Computed values

Formula  Case  Theory  Remark  Bader charge of Mo (ground state) [e]  Bader charge of Mo (with the core hole, counting its charge) [e]
O(2×1)/Mo(110) with threefold-hollow adsorption at θ_O = 0.5  surface Mo atom (bonded to 2 O and 10 Mo, and to Cl of the adsorbate; 1.1 Å below the adsorbate-free surface's top heavy atom; one of 2 alike) beside reacted Cl2 (split into 2 × Cl (on Mo)), adsorbate coverage of 0.89 per nm²  r²SCAN on r²SCAN+rVV10 geometries  other products may be lower  0.73  0.27